{"formula": "F2 adsorbed on an amorphous HfO2 surface carrying 6.7 F per nm²", "case": "coverage 0.84 × 10¹⁴ cm⁻², molecular state", "xc": "ωB97M-V//r²SCAN+rVV10", "remark": "not checked against measurements; partly dissociated, with a bond stretched by over 18%; one small patch, and a learned potential made the glass; the surface is metastable, as it has a lower form; at best metastable, as a reacted form is lower in r2SCAN+rVV10", "adsorption energy (negative if bound) [eV]": 0.49}
{"formula": "MoOCl3 adsorbed on O-precovered Mo(110) with 10.7 O atoms per nm²", "case": "periodic surface cell of 1.12 square nanometres", "xc": "r²SCAN+rVV10//rev-vdW-DF2", "remark": "the same calculation in rev-vdW-DF2 missed its lab check on clean surfaces; the layer rearranges into a higher form than its reference, and a lower one may exist; an adsorbed state may be short-lived; it may split as it lands; a ligand has nearly left the adsorbed molecule; the layer has a lower arrangement that the search missed", "adsorption energy (negative if bound) [eV]": -3.55, "change in adsorption energy from the clean surface (positive if weaker) [eV]": 2.27}
{"formula": "Al(CH3)2Br at Al-terminated ZrAl3(110) (D0₂₃ phase)", "xc": "rev-vdW-DF2", "remark": "this method missed its lab check; some starts fell apart, so it may be short-lived", "adsorption energy (negative if bound) [eV]": -1.52, "formation energy (against Al(s), HBr(g), CH4(g) and H2(g)) [eV]": -1.37}
{"formula": "Zr(NMe2)4 adsorbed on bare bixbyite In2O3(111)", "case": "coverage 0.56 per nm², intact", "xc": "r²SCAN+rVV10", "remark": "not checked against measurements", "adsorption energy (negative if bound) [eV]": -3.46}
{"formula": "IrH(CO)4 adsorbed on O-precovered Ir(111) with 7.4 O atoms per nm²", "case": "periodic surface cell of 1.61 square nanometres", "xc": "r²SCAN+rVV10//rev-vdW-DF2", "remark": "the same calculation in rev-vdW-DF2 missed its lab check on clean surfaces; an adsorbed state may be short-lived", "adsorption energy (negative if bound) [eV]": -2.47}
{"formula": "CH3 adsorbed on Ru(0001) precovered with 2.9 CH2CHCH2 per nm²", "case": "1.02 nm² cell", "xc": "r²SCAN+rVV10//rev-vdW-DF2", "remark": "the same calculation in rev-vdW-DF2 missed its lab check on clean surfaces", "adsorption energy (negative if bound) [eV]": -2.33, "change in adsorption energy from the clean surface (positive if weaker) [eV]": 0.13}
{"formula": "SiH3CH3 on Si-terminated Mo3Si(110) with a preadsorbed CO density of 3.0 × 10¹⁴ cm⁻²", "case": "periodic surface cell of 1.35 square nanometres", "xc": "optB88-vdW//rev-vdW-DF2", "remark": "the same calculation in rev-vdW-DF2 missed its lab check on clean surfaces", "adsorption energy (negative if bound) [eV]": -1.28, "change in adsorption energy from the clean surface (positive if weaker) [eV]": 0.02}
{"formula": "CH3 on Me-amd-precovered Rh(111) (2.5 Me-amd/nm²)", "case": "1.57 nm² cell, Me-amd: N,N'-dimethylacetamidinate", "xc": "r²SCAN+rVV10//rev-vdW-DF2", "remark": "the same calculation in rev-vdW-DF2 missed its lab check on clean surfaces; the slab's lower magnetic state isn't used", "adsorption energy (negative if bound) [eV]": -2.07}